Calculated properties

According to r2SCAN+rVV10, the etch step F2(g) → F (on a further Ge) + F (on the site's own Ge), with none of the surface's bonds parted (the first reaction of F2 near the Ge-Si dimer bond of (*Ge)2(*SiF)GeF) on F-terminated Si0.5Ge0.5(100)-(2×1) surface with one F per dimer atom (simulation cell with a 1.22 nm² cross-section parallel to the surface) (remark: a structure isn't fully relaxed; its electronic state is in doubt; one random arrangement of the alloy) has a change in zero-point energy from the separated reactants to the product of 0.03 eV. At the r2SCAN+rVV10 level, the etch step HBr(g) → Br (on 1 Ti) + H (on 1 C) (HBr breaking its H-Br bond) on bare (100) facet of TiC (simulation cell with a 1.21 nm² cross-section parallel to the surface) shows a change in zero-point energy from the separated reactants to the product of 0.06 eV. At the r2SCAN+rVV10 level, the etch step (*Si)SiF3 + F(g) → *Si• + SiF4(g) (F• breaking the last Si-Si back bond; once the site has reacted with 2 F2; Ge in place of one of the site's Si neighbours) on Si(100)-(2×1) passivated with one F per dimer atom (two per dimer) (simulation cell with a 1.18 nm² cross-section parallel to the surface) shows a ΔZPE of reaction (separated reactants → separated products) of 0.05 eV. At the r2SCAN+rVV10 level, the reaction GeH3* + H* → GeH2* + H2(g) (elimination from an adsorbed fragment; the group's H leaves with the other site's H) at neighbouring atoms of two dimers in one row (Ge-GeH3 and Ge-H) on otherwise H-covered Ge(001)-2×1 (2.56 nm² cell) shows a ZPE contribution to the reaction energy, taken to the separated products of -0.14 eV.